Calculated properties

With DFT-r2SCAN, we obtain for AuKO₂ [Cmcm] (+1.5% biaxial strain in the (001) plane) a lowest optical-branch frequency at the BZ center (negative for an imaginary mode) of 87.13 1/cm, a one-third of the trace of the high-frequency dielectric tensor of 3.418 and a directionally averaged long-wavelength refractive index of 1.849.